Q: What does r²SCAN give for an Oᵢ⁰ center in monoclinic Ga₅AlN₆ (No. 6) (vs. pure elements, 24 atoms/cell)?
A: The energy of formation is 1.57 eV.

Q: What does optPBE-vdW give for the (100) surface of In4GaP5 (I-4) (18.3 Å film) (remark: doubtful: it includes the strain energy of another functional's geometry)?
A: The surface energy is 0.92 J/m².

Task: estimate the GGA-PBEsol result for a Mn_Cu center (4-fold site) in orthorhombic La₂Cu₃AuAs₄ (No. 21) (substitution level 1/9).
Answer: DOS within ~0.4 eV of EF 0.329 states/eV per atom, electron spin polarization in an energy window around EF -26.00 %, total magnetization of the cell 3.878 μB and maximum site-projected spin moment 3.382 μB

Q: What does DFT-LDA give for the (10-10) surface of Co2Ag (P-3m1) (9.1 Å film)?
A: The electron work function is 5.12 eV.

Task: estimate the GGA-PBEsol result for a v_Rh⁰ center in tetragonal FeRh₄ZnIn₂ (No. 123) (supercell size: 32 atoms).
Answer: DOS within ~0.4 eV of EF 0.467 states/eV per atom, electron spin polarization in an energy window around EF -33.23 %, total magnetization of the cell 16.4 μB and maximum site-projected spin moment 3.238 μB

Q: What does HSE give for a (100) slab of CaPt₂Ga₂ (around 8 Å in thickness, indices relative to the ordered structure's axes, outermost Ca exchanged for Sr)?
A: The calculated band-gap energy is 0.00 eV.

Task: estimate the HSE result for K2SrZn2Se4 (C2/m).
Answer: mean shortest distance from Se to any other atom 2.483 Å

Q: What does r²SCAN give for Co2PtNi2 (R-3m)?
A: The DOS within ~0.2 eV of EF is 1.038 states/eV per atom, the electron spin polarization in an energy window around EF is -73.41 % and the maximum site-projected spin moment is 2.044 μB.

Task: estimate the r²SCAN result for a Cuᵢ⁰ center in rhombohedral In₆PAs₅ (No. 146) (vs. pure elements, 24 atoms/cell).
Answer: energy of formation 1.83 eV

Task: estimate the HISS result for tetragonal La₄Pt₂Pd₆Al₇Ni (No. 111) (widely separated impurity pair).
Answer: DOS within ~0.4 eV of EF 0.531 states/eV per atom

Task: estimate the r2SCAN+SOC result for a W_Mo center in monoclinic ZrMo₂B₄ (No. 12) (substitution level 1/10).
Answer: ΔE_sub 0.23 eV

Q: What does r²SCAN give for a neutral Ge vacancy (next to 3 Hf and 6 Pt) in HfPtGe (P31m) (27-atom cell)?
A: The DOS within ~0.4 eV of EF is 0.397 states/eV per atom.

Task: estimate the vdW-DF2 result for a S_As center (site 1 of 2) in triclinic CaAsSe₃ (No. 1) (substitution level 1/6) (remark: doubtful: the moment doesn't fit the electron count, so bands are partly filled on this k-mesh).
Answer: calculated widest DOS gap near the Fermi level EF 0.449 eV and calculated occupied-unoccupied gap 0.000 eV

Task: estimate the r²SCAN result for a Ge_As center in luzonite Cu₃AsS₄ (substitution level 1/4).
Answer: DOS within ~0.4 eV of EF 0.315 states/eV per atom

Task: estimate the PBEsol+D3 result for Cd2Zn3Se2Te3 (Cm).
Answer: calculated lowest direct band-gap energy E_dir 0.847 eV

Q: What does GGA-PBEsol give for a Ba_Nb center in AlB2-type niobium diboride (substitution level 1/8)?
A: The DOS within ~0.4 eV of EF is 0.324 states/eV per atom.

Q: What does GGA-PBEsol give for orthorhombic CaNi₂Ga₂ (No. 69)?
A: The cell parameter a is 5.733 Å, the length of lattice vector b is 5.740 Å, the cell length c is 9.833 Å, the ρ is 6.095 g/cm3, the mean nearest-neighbor separation is 2.508 Å and the average nearest-neighbor distance around Ga (CN = 4) is 2.410 Å.

Task: estimate the r²SCAN result for a v_Mo⁰ center (next to 8 Mo) in tetragonal Mo₈Ru (No. 139) (supercell size: 27 atoms).
Answer: average outward displacement of the defect's nearest neighbors 0.005 Å and maximum host-atom displacement 0.024 Å

Q: What does MS1 give for a Frᵢ⁰ center in orthorhombic FrHO (No. 36) (vs. pure elements, 36 atoms/cell) (remark: doubtful: it includes the strain energy of another functional's geometry)?
A: The energy of formation is 5.97 eV.

Task: estimate the rVV10 result for a sheet of MgSb2F8 (C2/m) (1 layer).
Answer: conduction band minimum below the vacuum level 1.92 eV

Q: What does r²SCAN give for the (100) surface of ZrPdAg (I4mm) (8.7 Å film)?
A: The DOS within ~0.2 eV of EF is 0.861 states/eV per atom.

Task: estimate the SG4 result for orthorhombic Y₃Sn₄ (No. 63).
Answer: atomic volume 26.4 Å3/atom

Q: What does HSE give for a (010)-oriented monoclinic Ba₅Bi₂O₂ surface (No. 12) (film 8.3 angstroms in thickness)?
A: The surface energy is 0.44 J/m².

Task: estimate the GGA-PBEsol result for a Ge_Al center in orthorhombic Fe₅Al₂Si (No. 69) (substitution level 1/8).
Answer: cell parameter a 5.554 Å, length of lattice vector b 5.560 Å, cell length c 11.22 Å, average distance from the dopant site to its 14 nearest neighbors 2.602 Å and relative change in mean atomic volume 0.091 %

Q: What does r²SCAN give for a v_Cu⁰ center in tetragonal Ti₆MoCu (No. 139) (supercell size: 32 atoms)?
A: The DOS within ~0.4 eV of EF is 1.221 states/eV per atom.

Q: What does rVV10 give for a Pb_Sn center in trigonal Hf₃Sn₂S₂Se₈ (No. 164) (substitution level 1/6)?
A: The ΔE_sub is 1.05 eV.

Task: estimate the HSE result for the (11-20) surface of CaMg5P4 (P-3m1) (6.3 Å film).
Answer: conduction band minimum below the vacuum level 3.32 eV

Task: estimate the AM05 result for a Hᵢ⁰ center in tetragonal PtAgCu₃ (No. 107) (vs. pure elements, 25 atoms/cell) (remark: doubtful: it includes the strain energy of another functional's geometry).
Answer: energy of formation -0.02 eV

Experiment gives undoped SiO2 (hexagonal, P3121) a band gap of 8.9 eV (direct).
Task: estimate the PBEsol+SOC result for an Au_Si center (site 2 of 4) in triclinic silicon(IV) oxide (No. 1) (substitution level 1/8).
Answer: calculated widest DOS gap near the Fermi level EF 2.730 eV and calculated occupied-unoccupied gap 0.555 eV

Task: estimate the GGA-PBEsol result for a (010)-oriented orthorhombic MgCd₂Hg₂Te₅ surface (No. 44) (film 9.2 angstroms in thickness).
Answer: conduction band minimum below the vacuum level 4.07 eV

Task: estimate the GGA-PBEsol result for the (010) surface of FeSeS (P21/c) (11.0 Å film).
Answer: VBM depth below vacuum 5.01 eV

Q: What does r²SCAN give for a Li_Ge⁰ center in wurtz-stannite Li₂CdGeS₄ (supercell size: 32 atoms)?
A: The calculated occupied-unoccupied gap is 0.595 eV.